At the HSE06 level, the (110) face of tetragonal CrGeO4 (I4_1md) (4.4 Å thin film) shows an E_vac − E_VBM of 8.38 eV.